Computed values

formula  method  remark  Schottky barrier to the conduction band [eV]  Schottky barrier to the valence band [eV]
ML Bi2Te3/RuAl(110)  r2SCAN+rVV10 with HSE06 band edges  the sheet didn't stay whole; this method failed a lab check: a barrier's change between two contacts, against spectra  -0.523  0.961